compound  symmetry  system  method  remark  result
Ni₄TiGeO₈  R3m  -  HSE06  -  largest local moment 1.67 μB; μ_0M_s 0.00 T; energy change from FM to the most stable non-FM ordering -13 meV per magnetic atom
Tc2Si  I4/mmm  -  r2SCAN  -  G-modulus 151 GPa; E-modulus 387 GPa
Ca(OH)Cl  P63mc  (20-21) surface  r2SCAN+rVV10  -  surface energy σ 0.64 J m⁻²
α-MnSe  -  -  r2SCAN  -  bulk modulus B 72 GPa
(112)-oriented BaCaPb surface  Pnma  -  r2SCAN  -  surface energy σ 0.62 J m⁻²
NaGaH₃  P2₁/c  -  r2SCAN  -  G-modulus 6 GPa; E-modulus 16 GPa
ordered MgSn₀.₅Ge₀.₅N₂  Pmn2₁  -  HSE06  -  computed Eg (direct) 2.73 eV; computed Eg (with SOC) 2.73 eV
Cu₂ZnSiTe₂Se₂  C2  -  r2SCAN+rVV10  -  G-modulus 29 GPa; E-modulus 76.7 GPa
YMn₂Pd₉  P4/mmm  -  r2SCAN  -  mean atomic volume 15.6 A^3/atom
(112)-oriented Y₄NiMn₃O₁₂ surface  P1̄  -  r2SCAN  -  surface energy σ 1.34 J m⁻²
Cs₂Bi₂O₅  Imma  -  HSE06  without spin-orbit coupling  computed bandgap 0.00 eV
NaPtAlO₄  Imma  -  r2SCAN+rVV10  -  ρ 6.93 g/cm^3; energy above the convex hull of competing phases 178 meV atom⁻¹; cohesion energy 4.96 eV/atom